First-principles data

| compound | case | functional | remark | initial-state O 1s binding-energy shift (relative to its element's mean in the defect-free film) [eV] | initial-state O 1s binding-energy shift (relative to the same atom without the defect) [eV] |
|---|---|---|---|---|---|
| low-density a-InGaZnO4 (ρ = 5.24 g/cm³) | O atom (of a hydroxyl; neighbours Ga at 1.85 Å (which has 4 O), Zn at 2.04 Å (3 O); H at 0.984 Å; 0.98 Å from the defect) at interstitial H (charge -1; as a hydroxyl; nearest metals Ga at 2.3 Å, Zn at 2.6 Å, Ga at 2.7 Å, Ga at 3.0 Å and In at 3.6 Å) | r²SCAN | not checked against measurements; a learned potential made the glass; metals trap two of the electrons, and in HSE06 such forms are almost never as stable as charge +1; without the cell's charged background, about 0.2 eV higher per unit of positive charge; with the core hole its sign may differ | 0.87 | 0.74 |